Calculated properties

According to optB88-vdW, InBN2 in R3m has a calculated band gap E<sub>g</sub> of 1.05 eV.